Computed values

tetragonal Ba<sub>4</sub>Zn<sub>6</sub>TlCdSn<sub>8</sub> (I-42m, No. 121) | SOGGA | average DOS within approximately ±0.4 eV of the Fermi level: 0.292 states/eV per atom
CrTa4NbC6 (P2/m) | MS1 | average DOS within approximately ±0.4 eV of the Fermi level: 0.294 states/eV per atom | spin polarisation of the electronic states near the Fermi level: -0.89 % | highest spin moment of any atom: 2.473 Bohr magnetons
monoclinic C<sub>2</sub>P<sub>2</sub>O<sub>6</sub>Te<sub>2</sub> (C2/c, No. 15), pressurized to 6 GPa | r²SCAN+D4+SOC | average DOS within approximately ±0.4 eV of the Fermi level: 0.136 states/eV per atom
trigonal ordered CGe<sub>0.25</sub>Si<sub>1.75</sub> (P3m1, No. 156) | LAK | average DOS within approximately ±0.4 eV of the Fermi level: 0.130 states/eV per atom
rhombohedral Al<sub>3</sub>B<sub>4</sub>N<sub>6</sub>As (R3m, No. 160), biaxial ε<sub>∥</sub> = +1.6%, (0001) plane | HSE06 hybrid DFT | average DOS within approximately ±0.4 eV of the Fermi level: 0.038 states/eV per atom
Cu2Sn2Te3 (P21/c) | TM | average DOS within approximately ±0.4 eV of the Fermi level: 0.274 states/eV per atom
trigonal Ni<sub>5</sub>PdIn<sub>9</sub> (P31m, No. 157) | r2SCAN meta-GGA | average DOS within approximately ±0.4 eV of the Fermi level: 0.317 states/eV per atom
monoclinic HfSn<sub>3</sub>TeS<sub>7</sub> (Pm, No. 6) | rev-vdW-DF2 | average DOS within approximately ±0.4 eV of the Fermi level: 0.129 states/eV per atom
monoclinic HfTi<sub>2</sub>N<sub>3</sub> (C2/m, No. 12), biaxial ε<sub>∥</sub> = -0.5%, (010) plane | r2SCAN meta-GGA | average DOS within approximately ±0.4 eV of the Fermi level: 0.382 states/eV per atom | elastic strain energy: 1.127 meV per atom | mean in-plane normal stress in the tension-positive convention: -3.277 GPa
Pt2Si3 (P-4c2) | r2SCAN meta-GGA | average DOS within approximately ±0.4 eV of the Fermi level: 0.364 states/eV per atom
tetragonal BaAg<sub>2</sub>SnSe<sub>4</sub> (I-4, No. 82) | DFT (PBEsol) (remark: doubtful: the cell's symmetry or starting geometry may have kept it from a lower structure) | average DOS within approximately ±0.4 eV of the Fermi level: 0.391 states/eV per atom | relative energy E<sub>rel</sub> (reference: I-42m ordering): 111.2 meV per atom
monoclinic Sr<sub>2</sub>YScAg<sub>4</sub>Zn<sub>4</sub> (C2/m, No. 12) | DFT (PBEsol) | average DOS within approximately ±0.4 eV of the Fermi level: 0.730 states/eV per atom
rhombohedral Nb<sub>7</sub>Ni (R-3m, No. 166), with the lattice vectors of Nb<sub>7</sub>Pt | DFT (PBEsol) | average DOS within approximately ±0.4 eV of the Fermi level: 1.003 states/eV per atom
monoclinic Pb<sub>3</sub>ZrNb<sub>2</sub>O<sub>9</sub> (Cm, No. 8) | LAK | average DOS within approximately ±0.4 eV of the Fermi level: 0.314 states/eV per atom
orthorhombic Cr<sub>2</sub>O (Pbcn, No. 60) | DFT-LDA | average DOS within approximately ±0.4 eV of the Fermi level: 1.067 states/eV per atom
rhombohedral TaTi<sub>3</sub>V<sub>6</sub>W<sub>2</sub> (R-3m, No. 166), R-3m chemical order, 50% hetero-pairs | N12 | average DOS within approximately ±0.4 eV of the Fermi level: 1.562 states/eV per atom